We ran PBEsol on In₅Ga₃ in Fmmm, No. 69 (remark: doubtful: the cell and its end members may not have kept one structure) and found that its enthalpy of mixing ΔH_mix with respect to pure I4/mmm indium and I4/mmm gallium is 38.78 meV per atom.